First-principles data

Formula  Symmetry  System  Functional  Remark  Result
unsupported (001) slab of rutile TiO2 (space group P42/mnm) containing 10 cation layers  -  2×2 surface cell of 84 Å², each face with 2 units of 3 O exchanged for 2 N  r²SCAN+rVV10  not checked against measurements; the k-mesh can miss a band edge  ionisation energy (face with the higher vacuum level) 5.93 eV; ionisation energy (face with the lower vacuum level) 5.51 eV; electron affinity (face with the higher vacuum level) 4.04 eV; electron affinity (face with the lower vacuum level) 3.62 eV; calculated band gap (counting any surface states) 1.9 eV
4H-silicon carbide  -  defect pair of a C antisite on the Si site and Si-site Ga, 4H polytype, charge 0, spin 1/2, on the hexagonal site of Si and the quasi-cubic site of Si, about Cs symmetry, nucleus: C with 4 C at 1.59 to 1.68 Å, part of the defect, 1.59 Å from the atom with the most spin  r²SCAN on HSE06 geometries  in a test radical the isotropic part was over 25% off the all-electron value  isotropic ¹³C hyperfine coupling a -14.4 MHz; axial ¹³C hyperfine coupling b (A∥ = a + 2b) 0.88 MHz
CH3CHC(ads) → CH2CHC(ads) + H(ads) on the Pt(111) surface  -  -  r²SCAN+rVV10//rev-vdW-DF2  not checked against measurements  reaction energy (each species adsorbed separately) 0.02 eV
beta-gallium oxide  C2/m  defect pair of O-site N and Ga-site Zn, spin-1/2 complex with net charge +3 and nearly Cs symmetry, on the gallium and oxygen sites with 4 O and 3 Ga neighbors at mean distances of 1.84 and 1.91 Å respectively  HSE06  -  net spin on all the Ga atoms 0.03 electrons; net spin on all the N atoms 0.66 electrons; net spin on all the O atoms 0.29 electrons; net spin on all the Zn atoms 0.02 electrons
transition state of the gas-phase protolysis Ir(CH2CHCHCH2)Cp + HCOOH → Ir(CH2CHCHCH2)(HCOO) + CpH  -  singlet PES  ωB97X-D3(BJ)  -  magnitude of the imaginary frequency 1525 cm-1; total Hirshfeld charge on the first reactant's atoms 0.08 e
Ge(100)-(2×1) slab with one OH at the same end of every dimer in a row and one H at the opposite end  -  surface O atom (bonded to H and Ge, and to Hf of the adsorbate; level with the adsorbate-free surface's top heavy atom; one of 2 alike) beside intact adsorbed HfCl4, at a coverage of 0.78/nm²  PBEsol ΔSCF on r²SCAN+rVV10 geometries  its lab check passed, but had no case like this; at best metastable, as a reacted form is lower  core-level O 1s binding energy (from the vacuum level of the adsorbate-free surface, calibrated to one measured line) 536.75 eV
amorphous In-Zn oxide (In:Zn = 1:3)  -  H atom (neighbours Zn at 1.65 Å (which has 4 O), Zn at 1.68 Å (3 O); nearest O at 2.53 and 2.75 Å) at an O vacancy with one H 3.7 Å away (charge -1; as H on metal; the missing O was bonded to 4 Zn; the metals nearest to the vacant site are Zn at 1.3 Å, Zn at 1.7 Å, Zn at 1.7 Å, Zn at 2.8 Å and In at 3.3 Å)  LAK on r²SCAN geometries  such values missed their lab check, which had only other elements; a learned potential made the glass; it may ionize in a larger cell; metals trap two of the electrons, and in HSE06 such forms are almost never as stable as charge +1; includes a lasting rearrangement of the glass  quadrupole coupling C_Q of ²H 0.066 MHz; field-gradient asymmetry η 0.43
sapphire (alumina)  -  Ta interstitial, charge +1, spin 1, about S6 symmetry, nucleus: O with 4 Al at 1.87 to 2.23 Å and 1 Ta at 2.15 Å, 2.15 Å from the atom with the most spin, mean of 6 alike  r²SCAN on HSE06 geometries  -  quadrupole coupling eQVzz/h of ¹⁷O -1.40 MHz; net spin on the atom (in its Voronoi cell) 0.085 electrons
monoclinic zirconia  P2_1/c  defect pair of Zr-site Ge and Zr-site Sc, charge 0, spin 1/2, about C1 symmetry, nucleus: Ge with 6 O at 1.86 to 2.02 Å, part of the defect, 1.86 Å from the atom with the most spin  PBEsol on HSE06 geometries  a lower, rearranged state exists  quadrupole coupling eQVzz/h of ⁷³Ge 7.33 MHz; net spin on the atom (in its Voronoi cell) -0.004 electrons
MFM capacitor of tetragonal (P4mm) PbZr0.5Ti0.5O3 (001) with its Ni-terminated NiAl(001) top and bottom electrodes shorted  -  16 cation planes thick, ending in (Zr,Ti)O2 below and PbO above, ordered alloy, CsCl-type NiAl strained to fit the film, abrupt single-domain model, polarized away from the top interface, planes counted from the interface that the polarization points away from  r²SCAN+rVV10  not checked against measurements  mean cation Bader charge in cation plane 7 1.41 e; mean cation Bader charge in cation plane 8 2.47 e; mean cation Bader charge in cation plane 9 1.40 e; mean cation Bader charge in cation plane 10 2.47 e; mean cation Bader charge in cation plane 11 1.40 e; mean cation Bader charge in cation plane 12 2.47 e
α-cristobalite SiO2(101) surface with 4.9 single silanol groups per nm²  -  band of the Si-O stretch of OH bonded to Si (mixed with the bend of OH bonded to Si; motion of the slab's own bonds; the lower in wavenumber of 2 such; 3 modes per cell) at the reacting site after the step O-MoOCl3* + H → O-MoOCl2* + HCl (earlier: MoOCl4 binds at O-H and loses Cl as HCl), 1.6 nm² supercell  PBEsol  not checked against measurements; the product may have lower forms  infrared intensity (per cell, field normal to the surface) 21 km/mol
alpha-gallium nitride  -  defect pair of Ga-site Ca and Ga-site Mn, charge -1, spin 2, about Cs symmetry, nucleus: Ga with 4 N at 1.94 to 1.95 Å, 3.12 Å from the atom with the most spin, mean of 2 alike  DD-PBE0 on HSE06 geometries  -  net spin on the atom (in its Voronoi cell) 0.004 electrons
Si2N2O  Cmc21  Al on Si's site next to B on Si's site, charge -1, spin 1/2, about C1 symmetry, nucleus: Si with 1 O at 1.62 Å and 3 N at 1.70 to 1.77 Å, 1.77 Å from the atom with the most spin  r²SCAN on HSE06 geometries  the isotropic part lacks core polarization  isotropic ²⁹Si hyperfine coupling a 30.5 MHz; axial ²⁹Si hyperfine coupling b (A∥ = a + 2b) 0.43 MHz
amorphous multicomponent oxide with In, Ga and Zn cations in a mole ratio of 3:1:1  -  O atom (bonded to 3 In; 3.19 Å from the defect) at interstitial H (charge -1; as H on metal; nearest metals Zn at 1.6 Å, In at 1.9 Å, In at 3.0 Å, In at 3.4 Å and In at 3.5 Å)  r²SCAN  such values missed their lab check; a learned potential made the glass; usually not the lowest form at this charge  quadrupole coupling C_Q of ¹⁷O 3.76 MHz; field-gradient asymmetry η 0.70
amorphous Ga-Zn-O with Ga:Zn = 5:1  -  O atom (bonded to 3 Ga and 1 Zn at 1.91 to 2.39 Å), quenched, defect-free, sample ID 7  r²SCAN  such values missed their lab check; a learned potential made the glass  quadrupole coupling C_Q of ¹⁷O 2.83 MHz; field-gradient asymmetry η 0.37
bare NiSi (010) substrate (Pnma axes, b < a, c)  -  C atom (bonded to 3 H and N; one of 6 alike) of intact adsorbed HfCp(NMe2)3, at a coverage of 0.44/nm²  RPBE ΔSCF on r²SCAN+rVV10 geometries  its lab check passed, but had no case like this; the thin slab distorts; the surface is metastable, as it has a lower form  core-level C 1s binding energy (from the Fermi level, calibrated to one measured line) 285.77 eV
amorphous In-Ga-O with In:Ga = 2:1  -  In atom (bonded to 5 O; 3.57 Å from the defect) at an O vacancy holding one H (charge +1; as H on metal; the missing O was bonded to 2 In and 1 Ga; nearest metals Ga at 2.0 Å, In at 2.1 Å, In at 2.2 Å, In at 3.4 Å and In at 3.6 Å)  HSE06 on r²SCAN geometries  such values missed their lab check, which had only other elements; a learned potential made the glass; includes a lasting rearrangement of the glass  quadrupole coupling C_Q of ¹¹⁵In -287 MHz
the reaction SiH3Cl* → SiH2Cl* + H* on Si-terminated TaSi2(10-12) precovered with 9.2 Cl per nm²  -  1.53 nm² cell  harmonic transition-state theory on optB88-vdW//rev-vdW-DF2  the same calculation in rev-vdW-DF2 missed its lab check on clean surfaces' barriers; the surface itself rearranges; the layer rearranges into a lower form than its reference; the layer has a lower arrangement that the search missed; the barrier may be too high, as the path starts above the reactants' lowest state; counts from the reactant's rearranged layer; the top may be too high, as its layer is in a higher form than the reactant's; may include a further rebuilding of the surface; the layer is metastable  log10 of the forward rate constant in s⁻¹ (200 °C) -7.0; log10 of the forward rate constant in s⁻¹ (300 °C) -3.8; log10 of the forward rate constant in s⁻¹ (400 °C) -1.6
intermediate 1 in the scission of the Si-O bond of SiO2 (cluster model Si(OH)F2-OSiH3) by the OH⁻ anion in an aqueous medium  -  4 further explicit waters, etchant at 1 mol/L, associative path; at this point: adduct  ωB97M-V/SMD//B3LYP-D4  -  Si-O Wiberg bond order (bond to the leaving group) 0.67; intrinsic atomic orbital charge on the central Si 1.96 e; intrinsic atomic orbital charge on the leaving O -1.03 e
otherwise unpassivated InSb(110) surface  -  reaction CH3* + H* → CH4(g) (recombinative desorption) at two top atoms that face each other across a trough (In-CH3 and Sb-H), surface cell area 1.80 nm²  r²SCAN+rVV10  this method missed its lab check on barriers  activation barrier 0.82 eV; reverse barrier (from the adsorbed products) 2.08 eV
the reaction Ru(C6H6)(chd)* → Ru(chd)* + C6H6* on Ru(10-11)  -  chd: 1,3-cyclohexadiene  r²SCAN+rVV10//rev-vdW-DF2  this method puts whole depositions too far uphill; an adsorbate's ring lies on the surface, and has nearly left its metal  reaction energy (each species adsorbed separately) -3.58 eV
amorphous In-Ga-Zn oxide (In:Ga:Zn = 3:2:1)  -  O atom (bonded to 2 In and 1 Ga; 2.99 Å from the defect) at an O vacancy holding one H (charge -1; as H on metal; the missing O was bonded to 2 In, 1 Ga and 1 Zn; nearest metals Zn at 1.8 Å, Ga at 2.0 Å, In at 2.2 Å, In at 2.6 Å and In at 3.3 Å)  r²SCAN  not checked against measurements; a learned potential made the glass; it may ionize in a larger cell; metals trap two of the electrons, and in HSE06 such forms are almost never as stable as charge +1; includes a lasting rearrangement of the glass; without the cell's charged background, about 0.2 eV higher per unit of positive charge; with the core hole its sign may differ  initial-state O 1s binding-energy shift (relative to its element's mean in the defect-free film) 0.41 eV; initial-state O 1s binding-energy shift (relative to the same atom without the defect) 0.05 eV
amorphous In-Zn-O with In:Zn = 2:1  -  In atom (bonded to 6 O; to 5 O without the defect; 2.81 Å from the defect) at an O vacancy (charge 0; the missing O was bonded to 4 In; nearest metals In at 1.7 Å, In at 2.4 Å, In at 2.5 Å, In at 2.8 Å and Zn at 3.7 Å)  r²SCAN  such values missed their lab check, which had only other elements; a learned potential made the glass; includes a lasting rearrangement of the glass  quadrupole coupling C_Q of ¹¹⁵In 334 MHz; field-gradient asymmetry η 0.68
vacant O site near the boundary between non-crystalline HfO2 and non-crystalline SiO2  -  5.6 Å into the amorphous HfO2 from interface 2, total charge +1, reaction: H in the O vacancy → the vacancy + H on a nearby anion  HISS + transition-state theory with a kT/h prefactor  one path at one site in one model; the products have a lower arrangement; not checked against measurements  log10 of the zero-point-corrected reverse rate per second (at 125 °C) 6.1; log10 of the zero-point-corrected reverse rate per second (at 400 °C) 9.1
monoclinic hafnium oxide  P2_1/c  Hf-site Ba, charge -1, spin 1/2, about C1 symmetry, nucleus: O with 1 O at 2.04 Å and 4 Hf at 2.12 to 2.75 Å, with the most spin  DD-PBE0 on HSE06 geometries  this charge is never the stable one  isotropic ¹⁷O hyperfine coupling a -81.5 MHz; axial ¹⁷O hyperfine coupling b (A∥ = a + 2b) -85.5 MHz; quadrupole coupling eQVzz/h of ¹⁷O -7.44 MHz; net spin on the atom (in its Voronoi cell) 0.519 electrons
cubic gallium arsenide  -  Ga-site Ni, global-minimum configuration found for each charge state  HSE06  -  relaxation volume (charge -2, Fermi level at the valence band top) -3.8 Å³; relaxation volume (charge -2, Fermi level at the conduction band bottom) -41.3 Å³; slope of the formation energy with tensile biaxial strain in the (001) plane (charge -2, Fermi level at the valence band top) 20 meV/%; slope of the formation energy with tensile strain under uniaxial stress along [110] (charge -2, Fermi level at the valence band top, minimum over orientations) 0 meV/%; slope of the formation energy with tensile strain under uniaxial stress along [110] (charge -2, Fermi level at the valence band top, maximum over orientations) 20 meV/%
interfacial diffusion of B at the Rh(111)/TaN(0001) coincidence interface with N-terminated WC-type TaN  -  domain-matched at 16:13 surface unit cells, 13.9° twist, TaN carrying strains of 1.5% and 1.5%  PBEsol  the same calculation in r2SCAN missed its lab check; an idealized interface  energy of the substitutional B above the most stable state of B there 0.16 eV; energy of the interstitial B above the most stable state of B there 0.00 eV
elementary step CH3CH2OH* → CH2CH2OH* + H* on PF3-covered Mo(110) with 3.6 preadsorbed PF3 per nm²  -  1.12 nm² surface supercell  rev-vdW-DF2  -  C-H distance in the transition state (breaking bond) 1.58 Å; magnitude of the transition state's imaginary frequency (rigid slab) 1017 cm-1; net Bader charge on the adsorbate in the transition state -0.33 e; zero-point correction to the forward barrier -0.17 eV
Zn on Hf's site near the interface of amorphous HfO2 on amorphous InGaZn4O7  -  1.1 Å into the amorphous HfO2 from interface 2, at a site bonded to 6 O  r²SCAN  one site in one model; involves a charge at which the stack's own anions bond to each other; not converged with the cell's size; the same calculation in HSE06 missed its lab check  transition level above valence band of amorphous InGaZn4O7 (0/-2) 0.41 eV
amorphous InGaZnO4 (cooled at 270 K/ps)  -  O atom (neighbours Zn at 1.93 Å (which has 4 O), Zn at 2.09 Å (4 O), In at 2.18 Å (4 O), In at 2.23 Å (6 O); 3.15 Å from the defect) at an O vacancy (charge 0; the missing O was bonded to 2 In and 1 Ga; nearest metals In at 1.7 Å, In at 1.8 Å, Ga at 2.4 Å, Ga at 3.5 Å and In at 3.7 Å), 1 eV broadening, energy scale calibrated to ZnO's measured peak  r²SCAN with half a core hole  not checked against measurements; a learned potential made the glass; includes a lasting rearrangement of the glass  peak cross-section of the O K-edge absorption (1st of 5 peaks) 1.01 Mb; peak cross-section of the O K-edge absorption (2nd of 5 peaks) 1.00 Mb; peak cross-section of the O K-edge absorption (3rd of 5 peaks) 0.82 Mb; peak cross-section of the O K-edge absorption (4th of 5 peaks) 0.73 Mb; peak cross-section of the O K-edge absorption (5th of 5 peaks) 0.45 Mb
surface-fluorinated monoclinic ZrO2(-111) (F coverage: 18.0 atoms/nm²)  -  reaction Zr(acac)* + F* + Hacac(g) → Zr(acac)2* + HF(g) at a top Zr atom (originally bonded to 6 F; already out on the surface, 6.4 Å from its lattice site), rebuilt surface geometry, in-plane cell area 1.33 nm²  rev-vdW-DF2//r²SCAN+rVV10  not checked against measurements; includes a rearrangement of the surface; the last uptake includes an O atom's return to its site; the surface has many rebuilt forms, and lower ones may exist; the surface is metastable, as it has a lower form  reaction energy of the ligand's uptake -0.55 eV
Si nitride Si-N bond cleavage by OH⁻ (Si(NH2)3-NH2 cluster, aqueous phase)  -  2 extra explicit H2O, [etchant] = 1 M, associative pathway  DLPNO-CCSD(T)/CBS//B3LYP-D4 plus ωB97M-V/SMD solvation  this method missed its lab check; in ωB97M-V/SMD it lies below a neighboring minimum, so is no barrier from that side  Gibbs energy of the second transition state relative to the separated reactants (H transfer, 25 °C) 39.3 kJ/mol